Simulation summary

Formula	Case	Functional	Remark	Result
clean (100) surface of germanium with p(2×2) ordering of buckled dimers	surface Ge atom (bonded to 3 Ge, and to Cl of the adsorbate; 0.5 Å below the adsorbate-free surface's top heavy atom; one of 2 alike) beside reacted Cl2 (split into 2 × Cl (on Ge)), θ = 0.78 nm⁻²	r2SCAN ΔSCF on r2SCAN+rVV10 geometries	a 3p hole stands in for the 3d one; other products may be lower	binding energy E_b of the germanium 3d5/2 level with respect to the vacuum level of the surface without adsorbates (calibrated to one measured line) 34.24 eV; E_B(Ge 3d5/2) − E_B(substrate Ge 3d5/2) 0.44 eV; Ge 3d5/2 initial-state shift vs. the substrate line 0.26 eV; core-hole screening contribution to the Ge 3d5/2 BE shift relative to the substrate signal 0.18 eV
clean p(2×2)-reconstructed Si0.5Ge0.5(100) surface with asymmetric dimers	-	r2SCAN ΔSCF on r2SCAN+rVV10 geometries	one random arrangement of the alloy; a 3p hole stands in for the 3d one	binding energy E_b of the 3d5/2 level of interior germanium approximately 4 Å deep (with respect to the vacuum level, aligned to one measured peak) 33.92 eV